First-principles data

- Sn5C2Si3 (space group R3m): optB88-vdW (remark: doubtful: it includes the strain energy of another functional's geometry) energy of formation 0.8 eV/atom